[LDA] CaCuO₁₂V₄ (P1̄): highest spin magnetic moment among all atomic sites = 0.000 μ_B
[r2SCAN] BaHfO₆PbZr (Pmm2), using the BaPbZrTiO₆ cell parameters: average electron effective mass = 0.58 m0
[SevenNet-0 (machine-learned potential)] LuAg2FeO4 (C2/m) (remark: without LO-TO splitting): top zone-centre optical mode = 602 1/cm
[PET-OMAD-S (machine-learned potential)] Ge₂PbSi (Ima2), chemically ordered, Ima2: volume per atom = 26.0 A^3/atom